First-principles data

β-lithium phosphate, gap: HSE06, wavelength: 589, thickness: 500 | r2SCAN with independent particles and HSE06's gap | high-frequency dielectric constant ε∞ in the independent-particle approximation: 2.43